Calculated properties

RPBE gives S_Ni at the (111) twin boundary of MnP-type NiSi (Γ = 1/1.14 atoms/nm²) (remark: not checked against measurements) a solute binding energy at the most stable site relative to a substitutional site in bulk NiSi, negative if bound of -1.45 eV.
RPBE+D4 gives S substituting for Si at the coincidence interface of Pnma NiSi(010) with two sheets of graphene (solute density one per 1.13 nm², 4:21 coincidence cell, 12.6° rotation, graphene strained by 2.4% and 1%) (remark: not checked against measurements; an idealized interface, with no sites tried inside the graphene) a solute binding energy at the most stable site relative to a substitutional site in bulk NiSi, negative if bound of -1.96 eV.